At the RPBE level, a Mo2N(0001) slab (P63/mmc, #194) (slab: large) shows an adsorption energy of atomic hydrogen at the GGA-RPBE level of -0.55 eV, an adsorption energy of atomic nitrogen at the GGA-RPBE level of -1.12 eV and a RPBE adsorption energy of H relative to that of N of 0.57 eV.
According to RPBE, Ni2Ge (Pnma) (slab: large) (remark: −0.41 eV on another face) has an adsorption energy of atomic hydrogen at the GGA-RPBE level of -0.04 eV.
According to RPBE, a Mo2CoAs3(001) slab (P21/m, #11) (slab: large) has an adsorption energy of atomic hydrogen at the GGA-RPBE level of -0.22 eV, an adsorption energy of atomic chlorine at the GGA-RPBE level of -0.59 eV and a RPBE adsorption energy of H relative to that of Cl of 0.38 eV.
At the RPBE level, a Cu6As2Se(001) slab (P4/nmm, #129) (slab: large) shows an adsorption energy of atomic hydrogen at the GGA-RPBE level of 0.66 eV, a CO adsorption energy (RPBE) of -0.26 eV and a relative adsorption energy E_ad(H) − E_ad(CO) at the RPBE level of 0.92 eV.
At the RPBE level, a Cu3Ir3S8(0001) slab (R-3m, #166) shows an adsorption energy of atomic hydrogen at the GGA-RPBE level of -0.36 eV, an OH adsorption energy (RPBE) of 0.67 eV and a relative adsorption energy E_ad(H) − E_ad(OH) at the RPBE level of -1.03 eV.
At the RPBE level, MgNi8Zn11Ge4 (Imm2) (remark: relaxed again to a volume 9% larger than its try's) shows an adsorption energy of atomic hydrogen at the GGA-RPBE level of -0.47 eV and an OH adsorption energy (RPBE) of -0.73 eV.
At the RPBE level, a Ti4AgGa7Al4(101) slab (P-42m, #111) shows an adsorption energy of atomic hydrogen at the GGA-RPBE level of -0.39 eV.
According to RPBE, a Rh3PdIn4(101) slab (I4/mmm, #139) has an adsorption energy of atomic hydrogen at the GGA-RPBE level of -0.22 eV.